Calculated properties

According to r²SCAN+rVV10, ordered In0.5Ga0.5N (space group I-42d) has a compression modulus of 170 GPa.
According to DFT-r2SCAN, the (110) face of Fe2 Mn1 Sn3 (space group Cmmm) has an E_vac − E_F of 4.33 eV.
At the HSE06 with spin-orbit coupling level, Bi2 In2 La1 (space group Cmcm) shows a theoretical band gap of 0.00 eV.
At the DFT-HSE06 level, Hf1 O4 V1 (space group C2/m) (remark: the magnetic order is undecided) shows a magnetic moment of 0.00 μ_B/atom.
At the DFT-r2SCAN level, the (010) face of As1 Cl4 Cs1 (space group Pbcm) shows a γ_surf of 0.08 J/m2.
According to the RPA on formation and cohesion (on r²SCAN's orbitals), Br1 Cs1 F6 (space group R-3) has a RPA-calculated E_form of -1.40 eV per atom.
According to DFT-HSE06, enargite-type Cu3PS4 has a theoretical smallest direct gap of 2.35 eV.
According to RPBE, Al2 Ca4 O11 Si2 (space group C2) (compare: mixture) has a V_0 (RPBE) of 11.48 Å3/atom and a RPBE formation energy of -2.792 eV per atom.